Simulation summary

We ran optPBE-vdW on a monoclinic ordered Cs₀.₂Rb₀.₈F(010) slab (No. 12) (8.0 Å film) and found that its electron affinity (EA) is 1.5 eV.
We ran DFT-PBEsol on monoclinic As2 B5 In1 N4 (No. 8) and found that its DOS near EF (about ±0.4 eV) is 0.114 states/eV per atom.
We ran PET-OMat-S (machine-learned potential) on triclinic Al2 Ca1 Hf5 N2 (No. 2) (far pair) and found that its energy change ΔE on forming the pair from isolated defects is 0.071 eV.
When tetragonal Al5 Co4 Ta1 (No. 123) is calculated with DFT-HSE06, the DOS near EF (about ±0.2 eV) is 0.262 states/eV per atom.
We ran DFT-PBEsol on a manganese substitutional on molybdenum in monoclinic Al5 Mo1 (No. 15) (1 in 6) and found that its DOS near EF (about ±0.4 eV) is 0.308 states/eV per atom, its spin polarization around the Fermi energy is 2.00 %, its net μ_spin per cell is 0.544 μ_B and its largest single-site spin moment (m_max) is 0.662 μ_B.
We ran PET-OMat-S (machine-learned potential) on a hexagonal Mg1 Pt1 Sc1(101̄0) slab (No. 189) (18.4 Å film) and found that its E_surf is 1.1 J/m2.
We ran DFT (LDA) on Y3RhGa3Sn2 (P-62m) and found that its calculated bandgap is 0.0 eV.
We ran DFT-r2SCAN on Ta3Ir5 (Pbam) and found that its DOS near EF (about ±0.4 eV) is 0.631 states/eV per atom.
We ran DFT-PBEsol on a neutral Co vacancy in Fe3Co2Ni7 (Amm2) (24-atom cell, from the pure elements) and found that its formation enthalpy is 1.9 eV.
When rhombohedral Ba2 Bi1 O6 Sb1 (No. 148) is calculated with rSCAN (remark: doubtful: it includes the strain energy of another functional's geometry), the heat of formation is -2.3 eV/atom.
We ran DFT-r2SCAN on a hexagonal C1 Hf2 Si1(112̄0) slab (No. 194) (8.1 Å film) and found that its vacuum work function is 3.4 eV.
When tetragonal Al1 Fe2 Ti3 (No. 123) is calculated with PET-OMat-S (machine-learned potential), the lowest optical phonon frequency at Γ (imaginary shown as negative) is 106.2 1/cm.
We ran HSE12s on the (311) surface of VIr3 (Pm-3m) (6.9 Å film) and found that its calculated bandgap is 0.0 eV.
When a neutral zinc-on-tin antisite defect in tetragonal Ga2 N4 Sn1 Zn1 (No. 82) (40-atom cell) is calculated with DD-PBE0 (remark: doubtful: the k-mesh, or the interpolation on it, may be too coarse), the calculated widest gap in the density of states around EF is 1.443 eV, the net μ_spin per cell is 0.250 μ_B and the largest single-site spin moment (m_max) is 0.042 μ_B.
We ran DFT-PBEsol on a rhombohedral Cr2 Hf1 N4 V1(112̄0) slab (No. 160) (4.5 Å film) and found that its E_surf is 2.4 J/m2.
When a copper substitutional on cobalt (site 3 of 4) in tetragonal Co9 Mo1 Ta2 (No. 123) (1 in 36) is calculated with DFT-r2SCAN, the DOS near EF (about ±0.4 eV) is 0.772 states/eV per atom.